Simulation summary

Task: estimate the PET-OMAD-S (machine-learned potential) result for the (100) surface of MgHg4Te5 [I-4m2] (4.6 Å film).
Answer: surface energy 0.17 J/m2

Task: estimate the PBEsol result for neutral V$_\text{As}$ (site 3 of 3) in ordered AlAs$_{0.75}$Sb$_{0.25}$ [P3m1] (simulation box of 32 atoms).
Answer: calculated gap between filled and empty levels 0.000 eV

Measurements on Pt (fc cubic, Fm-3m) find a density of 21.5 g/cm³ (293 K).
Q: What does PBE give for hcp Pt [P63/mmc]?
A: The lattice constant a is 2.758 Å, the lattice constant c is 4.776 Å, the density is 20.59 g/cm³, the mean distance to the nearest neighbour is 2.758 Å and the shortest distance between two atoms is 2.758 Å.

Q: What does PBE give for the (100) surface of Li3Mg2 [C2/m] (21.6 Å film)?
A: The surface energy is 0.80 J/m2.

Task: estimate the r2SCAN result for the (001) surface of Ge2Si3 [C2/m] (16.0 Å film, hydrogen-capped).
Answer: calculated smallest direct gap 1.238 eV

Q: What does PET-OMAD-S (machine-learned potential) give for Sr3CaSi8 [C222]?
A: The formation energy is -0.42 eV/atom.

Q: What does r2SCAN give for vanadium at the titanium position (4-fold site) in ordered Zr$_{0.5}$Ti$_{0.5}$O$_2$ [Cm] (x_V = 16.7%)?
A: The net spin moment of the cell is 1 μB and the largest spin moment on one atom is 0.953 μB.

Q: What does PBE give for a (11$\bar{2}$0) slab of ordered Na$_{1.5}$Li$_{1.5}$Bi [P$\bar{6}$m2] (7.8 Å thick film)?
A: The electron affinity is 3.61 eV.

Q: What does BLYP give for the (110) surface of Pb6S5Se [P2/m] (11.1 Å film)?
A: The ionization potential is 4.50 eV.

Task: estimate the PBE result for a film, in (001) orientation, of Al$_3$Ru$_2$ (thickness t ≈ 14 Å).
Answer: calculated band gap 0.00 eV

Q: What does PBE give for a (010) slab of WCoP [Pnma] (3.8 Å thick film)?
A: The surface energy is 2.24 J/m2.

Q: What does HSE06@PBE give for a freestanding sheet of ordered WS$_{1.5}$Se$_{0.5}$ [Cm] (2L) (remark: doubtful)?
A: The electron affinity is 4.05 eV.

Task: estimate the r2SCAN result for Mo$_3$Nb$_2$HfN$_6$ [P$\bar{6}$m2].
Answer: lattice constant a 2.951 Å and lattice constant c 16.69 Å

Task: estimate the PBEsol result for a (100) slab of VO$_2$(R) (4.5 Å thick film).
Answer: surface energy 0.83 J/m2

Q: What does PBE give for CsK3Pt2C4 [P3m1] (remark: doubtful)?
A: The hole mass (harmonic mean over directions) is 0.501 m_e.

Task: estimate the PBE+D3(BJ) result for the (100) surface of epsilon-Cu3Sn [Pmmn] (6.4 Å film) (remark: doubtful: it includes the strain energy of another functional's geometry).
Answer: surface energy 1.46 J/m2

Q: What does SCAN give for ordered Hf$_{0.8}$Ti$_{0.2}$C [R$\bar{3}$m]?
A: The density of states within about 0.4 eV of the Fermi level is 0.136 states/eV per atom.

Task: estimate the PBE+D3(BJ) result for a freestanding sheet of Bi$_2$Te$_2$Se [R3m] (1 layer thick) (remark: doubtful).
Answer: ionization potential 5.33 eV

In the lab, bulk CrOCl (Pmmn) shows a band gap of 2.8 eV.
Task: estimate the PBEsol+U result for a freestanding sheet of CrOCl [Pmmn] (1 layer thick).
Answer: calculated band gap 1.48 eV

Task: estimate the PBEsol result for ordered NaTa$_{0.5}$Nb$_{0.5}$S$_3$ [R3].
Answer: hole mass (harmonic mean over directions) 0.807 m_e

Q: What does PBEsol give for neutral Mg$_\text{Zn}$ in ordered Mg$_{0.5}$Zn$_{0.5}$O [R$\bar{3}$m] (28-atom supercell under +2.4% (0001) biaxial strain ({111} of the parent cubic lattice), pure-element chemical potentials)?
A: The formation energy is -2.82 eV.

Task: estimate the PBEsol result for In$_\text{Cd}$ in CdSrPI [Pmm2] (1/8 substitution) (remark: doubtful).
Answer: substitution energy 0.57 eV

Q: What does PBEsol give for ordered LiTa$_{0.5}$Nb$_{0.5}$O$_3$ [R3]?
A: The volume is 10.6 Å³/atom.

Q: What does r2SCAN give for trigonal Ba2SrHfTi2O9 [P3m1] (remark: doubtful: it includes the strain energy of another functional's geometry)?
A: The formation energy is -3.54 eV/atom.